Simulation summary

| compound | case | functional | remark | result |
|---|---|---|---|---|
| the reaction Rh(C2H4)(acac)* → Rh(C2H4)* + acac* on Rh(211) | acac: acetylacetonate | harmonic transition-state theory on RPBE//rev-vdW-DF2 | - | log10 of the forward rate coefficient in s⁻¹ at 200 °C 11.5; log10 of the forward rate coefficient in s⁻¹ at 300 °C 11.8; log10 of the forward rate coefficient in s⁻¹ at 400 °C 12.1; log10 k_b (s⁻¹ per site, unit coverages) at 300 °C 4.2 |
| the gas-phase reaction Ir(EtCp)(chd) → Ir(chd) + EtCp | chd: 1,3-cyclohexadiene | a collision-limit estimate on PBE0-D3(BJ) | not checked against measurements | log10 of an upper bound on the high-pressure rate constant in s⁻¹ at 200 °C -35.8; log10 of an upper bound on the high-pressure rate constant in s⁻¹ at 300 °C -25.8; log10 of an upper bound on the high-pressure rate constant in s⁻¹ at 400 °C -18.8 |